First-principles data

formula	space group	system	theory	remark	result
In6PAs3Sb2	No. 156	point defect Hg_In (site 1 of 6), 16.7% Hg doping	DFT-PBE	-	density of electronic states g(E) within roughly 0.4 eV on either side of the Fermi level 0.502 states/eV per atom
HfReSi	P-62m	Ga substituting for Si (9-fold site), 11.1% Ga	AM05	-	density of electronic states g(E) within roughly 0.4 eV on either side of the Fermi level 0.367 states/eV per atom
Rb	Im-3m	neutral O interstitial, 32-atom cell	DFT-PBEsol	-	density of electronic states g(E) within roughly 0.4 eV on either side of the Fermi level 0.824 states/eV per atom
Mo3Mn3Pt2 intermetallic	No. 187	point defect Ga_Pt (site 1 of 2), 25% Ga doping	DFT-PBEsol	-	density of electronic states g(E) within roughly 0.4 eV on either side of the Fermi level 0.876 states/eV per atom; spin polarization around the Fermi energy -2.45 %; net spin magnetisation per cell 3.642 μ_B; maximum atom-resolved spin moment 1.403 μ_B
Co3S4	I41/amd	-	DFT-PBE	-	density of electronic states g(E) within roughly 0.4 eV on either side of the Fermi level 0.662 states/eV per atom
MoRu2Ir2Al4	P3m1	neutral Al vacancy (next to 1 Ir, 3 Mo and 6 Ru), 36-atom cell	MS2	-	density of electronic states g(E) within roughly 0.4 eV on either side of the Fermi level 0.614 states/eV per atom
RuRhAl2 intermetallic	No. 123	-	optB86b-vdW	doubtful: the average over energy may be far from the value at the Fermi level itself, and can even change the other way	density of electronic states g(E) within roughly 0.4 eV on either side of the Fermi level 0.498 states/eV per atom
RbWO3 (rubidium tungsten oxide)	No. 221	-	DFT-r2SCAN	-	density of electronic states g(E) within roughly 0.4 eV on either side of the Fermi level 0.206 states/eV per atom